First-principles data

AlIn5Ga2Te3Se5 (space group Pm)
functional: DFT (LDA)
remark: doubtful: it includes the strain energy of another functional's geometry
energy relative to the composition-weighted average of In6Ga2Te3Se5 and Al6Ga2Te3Se5 in their Pm forms: 3.222 meV/atom